Formula & System & Functional & Remark & O 1s binding energy (referenced to the vacuum level of the adsorbate-free surface, calibrated to one measured line) [eV] \\
\hline
F/AlN(0001) at θ = 0.75 F per surface Al & O atom (bonded to C, and to Al of the surface) of intact adsorbed acetylacetone (enol), coverage 1.00 per nm² & r2SCAN ΔSCF on r2SCAN+rVV10 geometries & its lab check passed, but had no case like this; the slab has an unscreened polarization field; the slab's own field lowers the top's lines by roughly 0.55 eV against the substrate's; a bond of the surface opens & 538.61 \\